Computed values

## zinc monoselenide (ZnSe), cobalt interstitial defect (Co_i), at the chemical-potential limit giving the lowest formation energy, Δμ(Co) = 0 eV (elemental reference)
r²SCAN with HSE06 band edges results
remark: a lower state may be missing; not checked against measurements
formation energy with Fermi level at valence band top (charge +2): 0.10 eV
formation energy with Fermi level at valence band top (charge +1): 0.51 eV
formation energy with Fermi level at valence band top (charge -1): 5.79 eV
formation energy with Fermi level in mid gap: 1.72 eV

## ZrO2 (space group P42/nmc), Sc on Zr's site, in the growth that favours it most, with chemical potentials relative to the elements of -8.01 eV for Sc and -8.96 eV for Zr
r²SCAN with HSE06 band edges results
remark: not checked against measurements
formation energy with Fermi level at valence band top (charge +1): 0.06 eV
formation energy with Fermi level at valence band top (charge 0): 1.95 eV
formation energy with Fermi level at valence band top (charge -1): 2.83 eV
formation energy with Fermi level in mid gap: -0.03 eV

## α-gallia (space group No. 167), tin substitutional on gallium (Sn_Ga), growth conditions chosen to minimise the dopant's formation energy, chemical potentials of 0 eV (Sn) and -0.93 eV (Ga) referenced to the elements
r²SCAN with HSE06 band edges + a hydrogenic model with r²SCAN's band mass results
remark: not checked against measurements
formation energy with Fermi level at valence band top (charge 0): 1.81 eV

## bixbyite indium sesquioxide, magnesium interstitial defect (Mg_i), at the chemical-potential limit giving the lowest formation energy, Δμ(Mg) = -2.87 eV (elemental reference)
r²SCAN with HSE06 band edges results
remark: a lower state may be missing; not checked against measurements
formation energy with Fermi level at valence band top (charge +2): -2.97 eV
formation energy with Fermi level in mid gap: -0.37 eV